Simulation summary

crystal, space group, case, method, N(E) within ~0.2 eV of E_F [states/eV per atom]
MoIr3Al2, P4/mmm, "(110) surface, 8.1 Å film", r²SCAN, 0.626